Calculated properties

Li5Cl4Br (Immm, No. 71), ε_biax = +2.4% in the (010) plane
functional: CHGNet 0.3.0+D3(BJ) (machine-learned potential)
mean atomic volume: 17.3 Å³/atom

PtNbS4 (P2/m, No. 10)
functional: PBE+D3(BJ)
cell length a: 5.426 angstrom
length of lattice vector b: 3.498 angstrom
c: 5.963 angstrom
crystal density: 6.107 g/cm^3
average nearest-neighbor distance ⟨dNN⟩: 2.425 angstrom
cell angle beta (conventional cell): 90.84 degrees

4H-silicon carbide, ε_biax = -1.2% in the (0001) plane
functional: GW (G0W0@PBEsol)
calculated minimum direct energy gap: 4.235 eV
experiment: unstrained SiC (3C, F-43m): smallest direct gap = 6.0 eV (298 K)

LiAsWO6 (Imma, No. 74)
functional: PBEsol
mean atomic volume: 13.3 Å³/atom